First-principles data

When SrCaSi (Pnma, #62) is calculated with DFT-PBEsol, the ΔHf is -0.48 eV/atom.
When Ca₂ZrO₃ (P6₃/mmc, #194) is calculated with DFT-r2SCAN, the ΔHf is -3.04 eV/atom.
We ran DFT-r2SCAN on ZrMnNi₄ (F-43m, #216) and found that its ΔHf is -0.40 eV/atom.
When V2MoO8 (Cm) is calculated with DFT-r2SCAN, the ΔHf is -2.32 eV/atom.
When Li₂Mo₃Te₄ (P-1, #2) is calculated with DFT-r2SCAN, the ΔHf is -0.56 eV/atom.
When Sc₂Sb (P4/nmm, #129) is calculated with DFT-r2SCAN, the ΔHf is -0.89 eV/atom.
When Y11Ga20SbO48 (C2) is calculated with r²SCANh, the ΔHf is -2.75 eV/atom.
When Na₈Si₇O₁₈ (R-3m, #166) is calculated with DFT-r2SCAN, the ΔHf is -2.67 eV/atom.
When Li5MgNbP4 (Pmmn) is calculated with DFT-r2SCAN, the ΔHf is -0.78 eV/atom.
We ran DFT-r2SCAN on HgSi₂O₄ (F-43m, #216) and found that its ΔHf is -2.42 eV/atom.
When WAl₃ (C2/m, #12) is calculated with DFT-r2SCAN, the ΔHf is -0.20 eV/atom.
When Nb₈NiBeSi₂ (P422, #89) is calculated with DFT-r2SCAN, the ΔHf is -0.44 eV/atom.
When KSc₈Ta₈C₁₂Br₈ (P-3m1, #164) is calculated with DFT-r2SCAN, the ΔHf is -1.15 eV/atom.
We ran r²SCAN+rVV10 on Ca₆Bi₂S₃ (C2/m, #12) and found that its ΔHf is -1.66 eV/atom.
We ran r²SCAN+rVV10 on MoGaAl (Cmcm) and found that its ΔHf is -0.25 eV/atom.
When HfZr3Pd2 (Fd-3m) is calculated with DFT-r2SCAN, the ΔHf is -0.43 eV/atom.